Task: estimate the r²SCAN result for the (110) surface of Zn2SeTe (space group I-42d) (10.4 Å film).
Answer: ionisation energy 5.67 eV

Task: estimate the MS1 result for an atomically thin sheet of germanium monotelluride (GeTe) (space group R-3m) (3 layers thick).
Answer: ionisation energy 4.11 eV

Task: estimate the r²SCAN result for the (110) face of chalcopyrite BeGeAs2 (7.6 Å thin film).
Answer: ionisation energy 5.30 eV

Task: estimate the vdW-DF2 result for a film with its surfaces parallel to the (110) planes of Cd2 Se3 Zn1 (~8 Å thick ({21-30} of the parent hexagonal lattice), outermost Se replaced by Te).
Answer: ionisation energy 5.92 eV

Task: estimate the optB88-vdW result for the (100) face of aluminum oxide (Al2O3) (space group Cmc2_1) (14.6 Å thin film).
Answer: ionisation energy 8.81 eV

Task: estimate the r²SCAN result for the (010) surface of Cd2ZnS2Te (space group Imm2) (8.4 Å film).
Answer: ionisation energy 5.32 eV

Q: What does HSE give for the (100) face of Al1 In2 P1 Sb2 (space group I-4m2) (8.8 Å thin film)?
A: The ionisation energy is 5.08 eV.

Q: What does LDA give for the (110) face of K1 Li1 Mg1 O2 (space group C2/m) (9.5 Å thin film)?
A: The ionisation energy is 3.92 eV.